r²SCAN ΔSCF on r²SCAN+rVV10 geometries gives a Cl atom (in ClCrO2; bonded to Cr) of the adsorbed product of the step O-H* + CrO2Cl2 → O-CrO2Cl* + HCl on (101) surface of α-cristobalite SiO2 with a single-silanol density of 4.9 nm⁻² (areal coverage of 0.61 per square nanometer) (remark: not checked against measurements; the product may have lower forms) an initial-state part of the Cl 2p3/2 shift (relative to Cl bonded to Cr in gaseous CrO2Cl2) of 0.11 eV.